We ran r2SCAN+rVV10 on the band of the Si-O stretch of O bonded to Hf and Si (mixed with the Hf-O stretch of O bonded to Hf and Si; one mode per cell) at the reacting site after the step O-HfBr3* + H2O → O-HfBr2(OH)* + HBr (earlier: HfBr4 binds at O-H and loses Br as HBr) on Q³ α-cristobalite SiO2(101) surface (4.9 SiOH nm⁻²) (cell area 1.6 nm²) (remark: the product may have lower forms) and found that its avg. bond length (stretching bonds) is 1.610 angstrom, its Cartesian spring constant between the bonded atoms along the internuclear axis is 25.6 eV/Å² and its relative weight of the specified vibration in the band is 54 %.